Task: estimate the r²SCAN result for ScVTa₂O₈ (space group P2, #3) (-1.5% (001) biaxial strain).
Answer: volume per atom 11 Å3/atom

Q: What does MACE-MPA-0 (machine-learned potential) give for IrNi₅ (space group P6̄2m, #189)?
A: The volume per atom is 12 Å3/atom.